## neodymium dysprosium indium selenide NdDy2In3Se6 (#12)
r²SCAN+rVV10 shifted to the HSE06 gap results
refractive index at 589 nm (along b): 3.30
refractive index at 589 nm (along a): 3.30
refractive index at 589 nm (perpendicular to the ab plane): 3.69

## cesium potassium cobalt fluoride Cs2KCoF6 (#71)
r²SCAN+U shifted to the HSE06 gap results
refractive index at 589 nm (along a): 1.55
refractive index at 589 nm (along b): 1.55
refractive index at 589 nm (along c): 1.54

## hematophanite (Pb4Fe3O8Cl)
r²SCAN+U shifted to the HSE06 gap results
refractive index at 589 nm (across c): 2.58
refractive index at 589 nm (along c): 2.56

## calcium yttrium silver selenide CaYAgSe3 (#11)
r²SCAN shifted to the HSE06 gap results
refractive index at 589 nm (perpendicular to the ab plane): 2.81
refractive index at 589 nm (along b): 2.86
refractive index at 589 nm (along a): 2.86